DFT results

Calculations on Cu3(BO3)2 [P-62m] with r2SCAN+U (remark: the magnetic order is undecided) yield a largest atom-resolved magnetic moment of 0.70 μ_B, a J_s of 0.07 T and an E(lowest non-FM order) − E(FM) of -7 meV per magnetic atom. With r²SCAN, we obtain for Ag2SiO5 [P4/mmm, no. 123] a largest atom-resolved magnetic moment of 0.60 μ_B, a J_s of 0.17 T, an absolute spin polarisation at the Fermi level of 16 % and an E(lowest non-FM order) − E(FM) of 8 meV per magnetic atom. Calculations on Co8Ni15B6 [Fm-3m] with r²SCAN yield a largest atom-resolved magnetic moment of 1.32 μ_B, a J_s of 0.69 T, an absolute spin polarisation at the Fermi level of 45 % and an E(lowest non-FM order) − E(FM) of 68 meV per magnetic atom. Calculations on NbTi2NiN5 [Cm, no. 8] with r²SCAN yield a largest atom-resolved magnetic moment of 1.39 μ_B, a J_s of 0.00 T and an E(lowest non-FM order) − E(FM) of -38 meV per magnetic atom. With r2SCAN+rVV10, we obtain for ScFe2SbS5 [C2/m, no. 12] a largest atom-resolved magnetic moment of 3.32 μ_B, a J_s of 0.00 T and an E(lowest non-FM order) − E(FM) of -51 meV per magnetic atom. With r²SCAN, we obtain for Ru2BaO5 [P-3m1, no. 164] (remark: the magnetic order is undecided) a largest atom-resolved magnetic moment of 1.20 μ_B, a J_s of 0.00 T, an absolute spin polarisation at the Fermi level of 0.00 % and an E(lowest non-FM order) − E(FM) of -4 meV per magnetic atom. Calculations on Mn2Pd9Cd [P4/mmm] with r²SCAN yield a largest atom-resolved magnetic moment of 4.18 μ_B, a J_s of 0.00 T, an absolute spin polarisation at the Fermi level of 0.00 % and an E(lowest non-FM order) − E(FM) of -8 meV per magnetic atom. Calculations on BiRhCo [P6_3/mmc, no. 194] with r2SCAN+rVV10 yield a largest atom-resolved magnetic moment of 1.20 μ_B, a J_s of 0.00 T, an absolute spin polarisation at the Fermi level of 0.00 % and an E(lowest non-FM order) − E(FM) of -22 meV per magnetic atom.